First-principles data

[r²SCAN with semicore states] low-density a-InGaZnO4 (ρ = 5.53 g/cm³), Ga atom (bonded to 4 O at 1.81 to 1.87 Å), defect-free, quenched sample 4 (remark: such values missed their lab check; a learned potential made the glass): quadrupole coupling C_Q of ⁷¹Ga = 20.3 MHz